Simulation summary

## trigonal Cu2Al3 (P-3m1)
PBEsol results
mean density of states in a window of roughly ±0.2 eV centred on E_F: 0.250 states/eV per atom

## NbIrSi (Pnma), (001) surface, 7.3 Å film
r2SCAN results
mean density of states in a window of roughly ±0.2 eV centred on E_F: 0.691 states/eV per atom

## monoclinic MoCrSi2 (001) (P21), 9.4-Å-thick slab
r2SCAN results
mean density of states in a window of roughly ±0.2 eV centred on E_F: 0.663 states/eV per atom

## cubic Fe (Fm-3m)
LDA results
remark: doubtful
mean density of states in a window of roughly ±0.2 eV centred on E_F: 1.606 states/eV per atom
Fermi velocity averaged over the Fermi surface: 3.786 10⁵ m/s

## orthorhombic MnCoPtNi (110) (Pmm2), 4.3-Å-thick slab
PBEsol results
mean density of states in a window of roughly ±0.2 eV centred on E_F: 1.301 states/eV per atom
maximum spin magnetic moment on a single atom: 3.545 μB

## orthorhombic NiGe (100), 10.6-Å-thick slab
WC results
mean density of states in a window of roughly ±0.2 eV centred on E_F: 0.448 states/eV per atom

## PdSn, (010)-oriented slab, ~8 Å thick
LDA results
mean density of states in a window of roughly ±0.2 eV centred on E_F: 0.452 states/eV per atom

## orthorhombic Hf2TiCN2 (010) (Imm2), 11.3-Å-thick slab
r2SCAN results
mean density of states in a window of roughly ±0.2 eV centred on E_F: 0.348 states/eV per atom

## orthorhombic NiSi (001) (Pnma), 5.5-Å-thick slab
revPBE results
mean density of states in a window of roughly ±0.2 eV centred on E_F: 0.574 states/eV per atom

## B33 HfNi (Cmcm), (010) surface, 19.4 Å film
PBEsol results
mean density of states in a window of roughly ±0.2 eV centred on E_F: 0.734 states/eV per atom

## C54 TiSi2 (001), 8.6-Å-thick slab
WC results
mean density of states in a window of roughly ±0.2 eV centred on E_F: 0.800 states/eV per atom

## trigonal Pt2CuAl6 (10-10) (P-3m1), 10.8-Å-thick slab
PBE results
mean density of states in a window of roughly ±0.2 eV centred on E_F: 0.411 states/eV per atom

## tetragonal rutile VO2
PBEsol results
mean density of states in a window of roughly ±0.2 eV centred on E_F: 0.502 states/eV per atom
spin polarisation in the vicinity of the Fermi level: 82.20 %
maximum spin magnetic moment on a single atom: 0.795 μB

## rhombohedral Ca2N (R-3m)
r2SCAN+D3(BJ) results
mean density of states in a window of roughly ±0.2 eV centred on E_F: 0.267 states/eV per atom
Fermi velocity averaged over the Fermi surface: 5.171 10⁵ m/s

## PtPdSi2 (Pmc21), (010) surface, 6.1 Å film
PBE results
mean density of states in a window of roughly ±0.2 eV centred on E_F: 0.497 states/eV per atom

## orthorhombic Co2NiSi6 (100) (Immm), 5.7-Å-thick slab
PBE results
mean density of states in a window of roughly ±0.2 eV centred on E_F: 0.497 states/eV per atom